Simulation summary

a-In-Zn-O (cation ratio In:Zn = 1:3), Zn atom (bonded to 4 O; 3.22 Å from the defect) at an O vacancy with one H 2.2 Å away (charge -1; as H on metal; the missing O was bonded to 1 In and 3 Zn; the metals nearest to the vacant site are Zn at 1.6 Å, In at 1.9 Å, Zn at 2.1 Å, Zn at 2.2 Å and Zn at 3.2 Å) by LAK on r2SCAN geometries (remark: such values missed their lab check; a learned potential made the glass; the structure isn't a minimum in HSE06; it may ionize in a larger cell; metals trap two of the electrons, and in HSE06 such forms are almost never as stable as charge +1) -> quadrupole coupling C_Q of ⁶⁷Zn 23.9 MHz